DFT results

crystal & system & theory & ¹⁷O isotropic hyperfine coupling constant [MHz] & ¹⁷O anisotropic HFCC A$_{aniso}$ (A∥ = A$_{iso}$ + 2A_aniso) [MHz] & electric quadrupole interaction constant eQV_zz/h of O-17 [MHz] & atomic spin population (Voronoi partitioning) [electrons] \\
\hline
baddeleyite-type HfO$_{2}$ & Cu$_{\mathrm{i}}$-Ba$_{\mathrm{Hf}}$ pair, charge +1, spin 1, about C1 symmetry, nucleus: O with 1 Cu at 1.90 Å, 2 Hf at 2.02 to 2.14 Å and 1 Ba at 2.44 Å, 1.9 Å from the atom with the most spin & DD-PBE0 on HSE06 geometries & -19.6 & -7.77 & -4.44 & 0.088 \\